DFT results

r2SCAN+U run on orthorhombic Ba₂CoO₃ (No. 63) finished: largest atomic moment = 2.24 μB, magnetisation = 0.00 T, lead of parallel spins over the best other order = -19 meV per magnetic atom
r2SCAN+U run on orthorhombic MnFeCr₂O₈ (No. 51) finished: density = 3.80 g/cm³, energy above competing phases = 81 meV/atom